According to HSE, ordered Mg0.8Zn0.2Se (I4/m) has a theoretical direct band gap of 2.220 eV and a reciprocal of the direction-averaged inverse hole effective mass of 0.549 m_e.
According to r²SCAN+D3(BJ), Rb2VCl3F (Immm) (remark: not the ground state) has a volume of 25 Å³ per atom.
At the HSE level, VNi (Pm-3m) shows a theoretical E_gap of 0.0 eV.
At the MACE-MPA-0 (machine-learned potential) level, Cd2Cu5O7 (R3m) (remark: without LO-TO splitting) shows a highest phonon wavenumber at q = 0 (without LO–TO splitting) of 527 cm-1.